DFT (r2SCAN) run on orthorhombic TaNi2Pt (space group Cmcm) finished: calculated band-gap energy = 0.00 eV
DFT (r2SCAN) run on hexagonal Zr6NiSe2 (space group P-62m) finished: heat of formation = -0.80 eV atom⁻¹
DFT (r2SCAN) run on monoclinic RbPbPaO5 (space group C2/c) finished: heat of formation = -2.36 eV atom⁻¹
DFT (r2SCAN) run on orthorhombic Sr3Ir2Ge3 (space group Cmcm) finished: minimum iridium–germanium bond distance d_min = 2.48 Å, minimum strontium–germanium bond distance d_min = 3.14 Å